Calculations on P41212 SiO2(100) on F-43m GaP(110) with r²SCAN+rVV10 with HSE06 band edges yield a valence offset (film less substrate) of -3.02 eV and a conduction offset (film less substrate) of 2.32 eV. With r²SCAN+rVV10 with HSE06 band edges, we obtain for a MgAl2O4 (110) (Fd-3m)/GeTe (110) (Fm-3m) junction, fit 2 a valence offset (film less substrate) of -3.90 eV and a conduction offset (film less substrate) of 3.09 eV. With r²SCAN+rVV10 with HSE06 band edges, we obtain for Pnma BeAl2O4(100) on R-3c LaAlO3(10-11) a valence offset (film less substrate) of 0.457 eV and a conduction offset (film less substrate) of 3.62 eV. With r²SCAN+rVV10 with HSE06 band edges, we obtain for a Ca2Ge (001) (Pnma)/SiO2 (001) (P41212) junction a valence offset (film less substrate) of 5.46 eV and a conduction offset (film less substrate) of -1.40 eV. Calculations on a ZrS3 (001) (P21/m)/Li3N (10-10) (P6/mmm) junction with r²SCAN+rVV10 with HSE06 band edges yield a valence offset (film less substrate) of -1.21 eV and a conduction offset (film less substrate) of -1.25 eV. Calculations on Fm-3m NaCl(100) on R-3m Sr2NI(11-20), fit 2 with r²SCAN+rVV10 with HSE06 band edges yield a valence offset (film less substrate) of -3.60 eV and a conduction offset (film less substrate) of 0.286 eV. Calculations on a GaAs (111)A (F-43m)/SrIn2P2 (0001) (P63/mmc) junction, fit 2 with r²SCAN+rVV10 with HSE06 band edges yield a valence offset (film less substrate) of -0.528 eV and a conduction offset (film less substrate) of -0.224 eV. Calculations on Fd-3m La2Sn2O7(100) on Pm-3m SrTiO3(100) with r²SCAN+rVV10 with HSE06 band edges yield a valence offset (film less substrate) of -0.559 eV and a conduction offset (film less substrate) of 0.547 eV.